Simulation summary

Formula; Symmetry; Case; Theory; Remark; Result
Ti₃Ag₅; Amm2; -; DFT-HSE06; -; "ΔE_mix vs. P63/mmc Ti and P63/mmc Ag 106.7 meV atom⁻¹; Hill-averaged Poisson ratio 0.330; longitudinal sound velocity vl (polycrystalline) 4.053 km/s; transverse elastic wave velocity in the polycrystal 2.039 km/s; θD from elastic constants 262.6 K"
Sr₄PdPt₃As₄; C2; -; DFT-PBEsol; -; calculated energy gap 0.00 eV
RbCs₄AuP₂; R3̄m; -; MS2; doubtful: it includes the strain energy of another functional's geometry; formation energy -0.32 eV/atom
LiCa₂NSe; P4/mmm; -; DFT-r2SCAN; -; CBM effective mass 0.37 m_e
BaIn₂; Imma; +0.75% biaxial strain in the (001) plane; DFT-r2SCAN; -; "density of states within about 0.2 eV of the Fermi energy 0.190 states/eV per atom; strain-induced change in total energy 0.720 meV atom⁻¹; ⟨σ∥⟩ (tension positive) 0.459 GPa"
NiCu₄In; P6/mmm; -; DFT-r2SCAN; -; V/N 12.9 Å3/atom
MoAlSi; Fdd2; -; PET-OMAD-S (machine-learned potential); -; formation energy -0.47 eV/atom
1T-ZrSe₂; -; -; rVV10; -; V/N 26.0 Å3/atom
Cs6Te2SeS; P3; -; PET-MAD-S 1.6 (machine-learned potential); -; "Hill-averaged shear modulus GH 6.81 GPa; Hill-averaged Young's modulus 17.38 GPa; elastic modulus C11 21.78 GPa; elastic modulus C12 8.92 GPa; elastic modulus C13 9.26 GPa; elastic modulus C33 18.10 GPa"
tetragonal SiS2; I-42d; +1.6% biaxial strain in the (001) plane, other dimensions held; DFT-r2SCAN; -; lowest optical phonon frequency at Γ (imaginary shown as negative) 120.0 cm^-1
ScAgSSe; R3̄m; -; DFT-PBEsol; -; bulk modulus B 77 GPa
Sr₆S₅; C2/m; -; revTPSS; doubtful: it includes the strain energy of another functional's geometry; formation energy -2.02 eV/atom
Cd₂PbSTe₂; P3m1; -; DFT-r2SCAN; -; V/N 34.8 Å3/atom
V₂NbCN₂; Imm2; -; DFT-HSE06; -; calculated energy gap 0.00 eV
Mg₂YNbO₆; R3; -; DFT (LDA); -; calculated min. direct gap 3.787 eV
Pb₂TiZrO₆; P4mm; -; PBEsol+U; -; V/N 13.4 Å3/atom
Ba₂MnZn₂Sb₂O₂; I4/mmm; -; DFT-PBEsol; -; "transverse elastic wave velocity in the polycrystal 2.212 km/s; θD from elastic constants 267.9 K"
Au₂RuBr₆; R3̄; -; DFT-HSE06; -; net magnetization 0.22 μB per atom
LiZr₃; Cmcm; -; DFT-r2SCAN; -; V/N 22.0 Å3/atom
Hf2InAlC; P4/mmm; -; PET-OMAD-S (machine-learned potential); -; bulk modulus B 139 GPa
NbAs; I4₁md; +5.4% shear strain between [100] and [001]; N12; -; lowest optical phonon frequency at Γ (imaginary shown as negative) 155.2 cm^-1
Ga2Si2O7; C2/m; on the lattice of In2Si2O7; DD-r²SCANH; -; calculated min. direct gap 5.222 eV
Zr2S; P63/mmc; +1.5% uniaxial strain along [0001]; DFT-HSE06; without LO-TO splitting; maximum zone-center phonon frequency (no LO-TO splitting) 321 cm^-1
NbNiGe; I4/mmm; -; LAK; -; "density of states within about 0.2 eV of the Fermi energy 0.718 states/eV per atom; energy relative to the P4/nmm phase 7.41 meV atom⁻¹"